Simulation summary

compound, symmetry, system, theory, result
SnAs3, Pnnm, -, DFT-HSE06, calculated minimum direct band gap 0.87 eV
TlLuTe₂, R3̄m, (0001) face, r2SCAN+rVV10, surface energy γ 0.33 J/m^2
Sc₈O₅N, P4/mmm, spin-orbit: if heavy, isotropic Eliashberg theory in r2SCAN, "Tc (iso. Eliashberg, r2SCAN, incl. any SOC correction) 8.6 K"
BaAg₂GeTe₄, I4̄2m, -, DFT-HSE06, magnetic moment 0.00 μB/atom
Ti₂O₃F₂, C2, -, DFT-r2SCAN, average volume per atom 11.1 Å3/atom
ScTiTaMoC₄, P6₃mc, spin-orbit: if heavy, "Ziman's formula (on r2SCAN's electron-phonon coupling, with PBEsol's spin-orbit correction)", temperature coefficient of the phonon-limited resistivity at 300 K 0.483 % per K
Sn2GeTe3, P3m1, -, r2SCAN+rVV10, heat of formation -0.19 eV per atom
KBa₂V₄Si₂N₁₁, P4bm, -, DFT-r2SCAN, average volume per atom 14.5 Å3/atom